DFT results

We ran r2SCAN on amorphous Ge40As24Se36 (remark: a learned potential made the glass) and found that its static relative permittivity εr is 16.5.